RPA@r²SCAN run on LiNa₂TeF (#123) (remark: doubtful: it includes the strain energy of another functional's geometry) finished: mixing energy relative to Na₃TeF and Li₃TeF in the Pm-3m structure = 45.10 meV per atom